1. Si0.5Ge0.5(100) passivated with OH on the Si end and H on the Ge end of every dimer, switching sides from one dimer to the next in the row, surface Ge atom (bonded to H and 2 Ge, and to C of the adsorbate; 1.4 Å below the adsorbate-free surface's top heavy atom) beside reacted CO2 (inserted into a surface Ge-Si bond), areal coverage of 0.82 per square nanometer: r2SCAN ΔSCF on r2SCAN+rVV10 geometries (remark: one random arrangement of the alloy; a 3p hole stands in for the 3d one; other products may be lower) Ge 3d5/2 XPS peak position on a binding-energy scale zeroed at the adsorbate-free surface's vacuum level and calibrated with one measured line 33.85 eV, Ge 3d5/2 binding energy shift relative to the substrate peak 0.54 eV, Ge 3d5/2 initial-state shift vs. the substrate line 0.18 eV, relaxation contribution to the Ge 3d5/2 chemical shift with respect to the substrate peak 0.36 eV
2. bare Ge(100) in the p(2×2) buckled-dimer reconstruction, surface Ge atom (bonded to 3 Ge, and to C of the adsorbate; 0.4 Å below the adsorbate-free surface's top heavy atom) beside reacted AlMe2Cl (split into CH3AlCl (on Ge) and CH3 (on Ge)), areal coverage of 0.78 per square nanometer: r2SCAN ΔSCF on r2SCAN+rVV10 geometries (remark: its lab check passed, but had no case like this; a 3p hole stands in for the 3d one; other products may be lower) Ge 3d5/2 XPS peak position on a binding-energy scale zeroed at the adsorbate-free surface's vacuum level and calibrated with one measured line 33.83 eV, Ge 3d5/2 binding energy shift relative to the substrate peak 0.03 eV, Ge 3d5/2 initial-state shift vs. the substrate line -0.13 eV, relaxation contribution to the Ge 3d5/2 chemical shift with respect to the substrate peak 0.16 eV